Computed values

Calculations on Cs₂LiYI₆ in #225 with r2SCAN+rVV10 yield a crystallographic density Dx of 4.47 g cm⁻³, an energy relative to competing phases of 1 meV per atom and a cohesive energy of 3.30 eV per atom. Calculations on SrZr(BO₃)₂ in #148 with r2SCAN+rVV10 yield an average volume per atom of 12.1 Å³/atom. Calculations on Cd₃V₂O₈ (cadmium orthovanadate) in #12 with HSE06 yield a calculated lowest direct bandgap of 4.27 eV. Calculations on CsLiBr₂ in #129 with r2SCAN+rVV10 yield a total magnetic moment per atom of 0.00 μ_B/atom. With the learned potential PET-OMATPES, we obtain for MnRuAl in #156 a MLIP energy of the lowest competing structure found relative to the crystal (both relaxed with the same MLIP) of -10 meV per atom. With r2SCAN+U+rVV10, we obtain for Mn₄NI₅ in #82 a total magnetic moment per atom of 0.00 μ_B/atom. Calculations on KZr₂Ga₂Te₂ in #139 with r²SCAN yield a crystallographic density Dx of 5.87 g cm⁻³, an energy relative to competing phases of 118 meV per atom, a cohesive energy of 4.04 eV per atom and a density of states at the Fermi energy of 0.34 per eV per atom. With r²SCAN, we obtain for RbCuF₄ in #189 a formation energy of -2.21 eV per atom. With PBEsol, we obtain for K₂Mn₃S₄ in #21 a maximum on-site magnetic moment of 3.45 Bohr magnetons and a magnetic polarization J of 0.31 T. Calculations on Ba₂MgRhSn₂ in #129 with r²SCAN yield an average volume per atom of 31.1 Å³/atom. Calculations on LiAuCl2 in R-3m with r2SCANh yield a formation energy of -1.20 eV per atom. With HSE06, we obtain for RuSi₄P₄ in #1 a calculated lowest direct bandgap of 2.43 eV.